Simulation summary

InGa2BAs4 (Cm, no. 8)
functional: mBEEF
remark: doubtful: the gap is so narrow that the bands may be inverted
harmonic mean of the directional hole effective masses: 0.076 m_e

CdSn2O2Br2 (C2/m, no. 12)
functional: LDA
harmonic mean of the directional hole effective masses: 0.851 m_e
VRH shear modulus G: 15.77 GPa
Young's modulus (Voigt–Reuss–Hill average): 40.65 GPa
isotropic Poisson ratio (VRH): 0.289

Zr3Pd4Sb2As2 (I-42m)
functional: rSCAN
harmonic mean of the directional hole effective masses: 0.398 m_e

MgGeAsP (I2_12_12_1, no. 24)
functional: r2SCAN
harmonic mean of the directional hole effective masses: 0.258 m_e
VRH shear modulus G: 32.54 GPa
Young's modulus (Voigt–Reuss–Hill average): 83.84 GPa
isotropic Poisson ratio (VRH): 0.288
isotropic aggregate VP: 5.495 km s⁻¹
polycrystalline transverse sound velocity: 2.998 km s⁻¹

Ga2SeSTe (Cc)
functional: GLLB-SC
harmonic mean of the directional hole effective masses: 0.539 m_e

ZnIn2S4 (P-42m)
functional: v2-sregTM
harmonic mean of the directional hole effective masses: 0.472 m_e

Mo2S3Te (Pmc2_1, no. 26)
functional: r2SCAN+rVV10
harmonic mean of the directional hole effective masses: 0.980 m_e

Ag2SiS3 (Cmc2_1, no. 36)
functional: LMBJ
harmonic mean of the directional hole effective masses: 1.117 m_e